First-principles data

Calculations on Mg6Pd10Cu in P-31m with DFT-r2SCAN yield a cell volume per atom of 15.5 A^3/atom.

With DFT-r2SCAN, we obtain for orthorhombic LaRh2Al10 in #63 a real dielectric function ε_1(633 nm) of -0.42 and an imaginary relative permittivity (2nk) at 633 nm of 34.

Calculations on monoclinic Ti2V2C3 in #12 with DFT-r2SCAN yield a 44 component of the elastic stiffness tensor in Voigt notation of 163 GPa, a 55 component of the elastic stiffness tensor in Voigt notation of 140 GPa, a 66 component of the elastic stiffness tensor in Voigt notation of 185 GPa, a 15 component of the elastic stiffness tensor in Voigt notation of 34.2 GPa, a 25 component of the elastic stiffness tensor in Voigt notation of -11.3 GPa and a 35 component of the elastic stiffness tensor in Voigt notation of 34.4 GPa.

Calculations on CaYbNi4Ge2 in P-6m2 with DFT-r2SCAN yield a product of resistivity and electron mean free path along the least favourable axis of 27.8 ×10⁻¹⁶ Ω m².

Calculations on Sr3SbN in P63/mmc with r²SCAN+rVV10 shifted to the HSE06 gap yield an ordinary-ray index of refraction at a wavelength of 589 nm of 3.38 and a n_c(589 nm) of 3.32.

Calculations on trigonal BaGaIO6 in #149 with DFT-r2SCAN yield an average electron effective mass of 0.62 m0.

With DFT-HSE06, we obtain for monoclinic NaYBr4 in #10 a theoretical energy band gap of 4.40 eV.

Calculations on monoclinic KZnGaBr4 in #11 with r²SCAN+rVV10 yield an electron effective mass m_e* at 11° to [10−1] of 0.64 m0, an effective mass of electrons along the crystallographic b axis of 0.70 m0 and an effective electron mass at 20° to the a* axis of 1.3 m0.